Calculations on Al$_{2}$NbZr$_{3}$C$_{2}$ (P3m1, trigonal) with HSE06 hybrid DFT yield an energy of formation of -0.8 eV/atom.

Calculations on AgCrZr$_{2}$ (P4/mmm, tetragonal) with RPA@r2SCAN yield an energy of formation of 0.1 eV/atom.

Calculations on Pt12AlSi3 (P4/mmm) with HSE06 hybrid DFT yield an energy of formation of -0.6 eV/atom.

Calculations on C$_{26}$H$_{17}$F$_{2}$NO$_{4}$ (P-1, triclinic) with rVV10 yield an energy of formation of -0.3 eV/atom.

Calculations on Pd$_{5}$Sr (F-43m, cubic) with RPA@r2SCAN (remark: doubtful: it includes the strain energy of another functional's geometry) yield an energy of formation of -0.3 eV/atom.

With r2SCAN meta-GGA, we obtain for SnNi$_{8}$Gd$_{2}$Ge (Immm, orthorhombic) an energy of formation of -0.4 eV/atom.

Calculations on Mg$_{3}$Hg$_{2}$Se$_{4}$Te (Imm2, orthorhombic) with DFT (PBEsol) yield an energy of formation of -0.7 eV/atom.

With MS1, we obtain for Al$_{5}$Ni$_{3}$RhRu (P4mm, tetragonal) an energy of formation of -0.8 eV/atom.

With DFT-LDA, we obtain for TaMoN2 (Pmm2) (Pmm2 order with 33% unlike pairs) (remark: doubtful: it includes the strain energy of another functional's geometry) an energy of formation of -1.1 eV/atom.

With mBEEF, we obtain for Y3VCo8 (R3m) (remark: doubtful: it includes the strain energy of another functional's geometry) an energy of formation of -0.1 eV/atom.

With r2SCAN meta-GGA, we obtain for Pt$_{6}$NiFe$_{5}$ (Immm, orthorhombic) (remark: not the ground state) an energy of formation of -0.3 eV/atom.

Calculations on NiCo$_{3}$ (P-6m2, hexagonal) with PET-OMat-S (machine-learned potential) yield an energy of formation of 0.0 eV/atom.

With r2SCAN meta-GGA, we obtain for YPt4Ag (F-43m) an energy of formation of -0.8 eV/atom.

Calculations on Ni$_{2}$RuTi$_{2}$Si$_{5}$ (I4mm, tetragonal) (I4mm-ordered, unlike-pair fraction 56%) with DFT (PBEsol) yield an energy of formation of -0.5 eV/atom.

Calculations on CaCu3O4 (Pm-3n) with DFT (PBEsol) yield an energy of formation of -1.3 eV/atom.

Calculations on Mn$_{3}$V$_{5}$ (P4/mmm, tetragonal) with PET-OMat-S (machine-learned potential) yield an energy of formation of -0.3 eV/atom.

Calculations on InScTe$_{2}$ (R-3m, rhombohedral) with DFT (PBEsol) yield an energy of formation of -0.8 eV/atom.

Calculations on V$_{2}$ZrSe$_{4}$ (Cm, monoclinic) with DFT (PBEsol) yield an energy of formation of -0.9 eV/atom.

Calculations on CrMoMn2Rh12 (I4/mmm) with PET-OMat-S (machine-learned potential) yield an energy of formation of -0.2 eV/atom.

With BLYP, we obtain for Sn$_{4}$Cu$_{3}$Co (P-3m1, trigonal) (remark: doubtful: it includes the strain energy of another functional's geometry) an energy of formation of 0.1 eV/atom.

With r2SCAN meta-GGA, we obtain for Al$_{2}$Zn$_{2}$Ti$_{2}$Hf (Cm, monoclinic) (Cm-ordered, unlike-pair fraction 50%) an energy of formation of -0.3 eV/atom.

Calculations on GaB$_{2}$P$_{2}$Sb (P3m1, trigonal) with PET-OMAD-S (machine-learned potential) yield an energy of formation of 0.0 eV/atom.

With SevenNet-l3i5 (machine-learned potential), we obtain for ZnAu$_{2}$Sc$_{3}$ (P4/mmm, tetragonal) an energy of formation of -0.7 eV/atom.

Calculations on AlAuPt$_{2}$ (P4/mmm, tetragonal) with RPA@r2SCAN (remark: doubtful: it includes the strain energy of another functional's geometry) yield an energy of formation of -0.6 eV/atom.